DFT results

amorphous InGaZnO$_4$, In atom (bonded to 4 O and 1 H; to 5 O without the defect; 1.83 Å from the defect) at an O vacancy holding one H (charge +1; as H on metal; the missing O was bonded to 3 In and 1 Zn; nearest metals Zn at 1.9 Å, In at 2.0 Å, In at 2.4 Å, In at 2.4 Å and Ga at 3.5 Å); r2SCAN (remark: not checked against measurements; a learned potential made the glass; without the cell's charged background, about 0.2 eV higher per unit of positive charge; with the core hole its sign may differ); initial-state chemical shift of the In 1s binding energy from its mean in the defect-free film: 0.60 eV; initial-state chemical shift of the In 1s XPS binding energy from the same atom's defect-free value: 0.47 eV